Simulation summary

| compound | theory | remark | migration energy of the Te–vacancy pair on Rh sites [eV] |
|---|---|---|---|
| Te diffusion in the Rh bulk | DFT-PBEsol | the same calculation in r2SCAN missed its lab check | 2.05 |